Computed values

[rev-vdW-DF2] loss of one H atom from adsorbed CH3CH(CH3)NCCH to the Co/Si-terminated CoSi(100) surface, leaving CH3C(CH3)NCCH* and H*: C-H bond length in the transition state (breaking bond) = 1.82 Å, imaginary frequency of the transition state (magnitude, rigid slab) = 345 cm^-1, net Bader charge of the adsorbate at the transition state = -1.45 e, ZPE(TS) − ZPE(reactant state) = -0.18 eV